We ran r²SCAN+rVV10 on RbPdPuTe3 (No. 11) and found that its volume is 34.4 Å3/atom.